With DFT-LDA, we obtain for rhombohedral ordered CdHf₀.₅Zr₀.₅O₃ (R3) (remark: doubtful: it includes the strain energy of another functional's geometry) an alloy formation enthalpy from the R32 parent compounds CdZrO₃ and CdHfO₃ of -0.061 meV/atom.